Formula & Space group & Theory & Formation enthalpy [eV atom⁻¹] \\
\hline
Ba$_{4}$SbBr$_{5}$ & C2/m & HSE06 hybrid DFT & -2.17 \\